Calculated properties

crystal	space group	theory	result
GaAuCa	Pnma	r2SCAN	abs(CQ) for Ga 24.9 MHz; highest Ga NQR frequency 12.5 MHz
BiGdCa2O6	R3	r2SCAN	abs(CQ) for Bi 23.6 MHz; highest Bi NQR frequency 3.93 MHz
GaMn4Nb	F-43m	r2SCAN	abs(CQ) for Mn 31.0 MHz; highest Mn NQR frequency 8.57 MHz; gallium electric field gradient (Vzz) -1.01 ×10²¹ V/m²; Ga quadrupolar asymmetry parameter ηQ 0.00; abs(CQ) for Ga 4.18 MHz; highest Ga NQR frequency 2.09 MHz
InTiHf2	P4/mmm	r2SCAN	abs(CQ) for Ti 25.5 MHz; highest Ti NQR frequency 5.47 MHz; indium electric field gradient (Vzz) -5.48 ×10²¹ V/m²; In quadrupolar asymmetry parameter ηQ 0.00; abs(CQ) for In 102 MHz; highest In NQR frequency 17.0 MHz